When a (100)-oriented surface of CuHfGeSi (P4/nmm, No. 129) (film thickness 11.1 Å) is calculated with TASK, the E_vac − EF is 4.18 eV.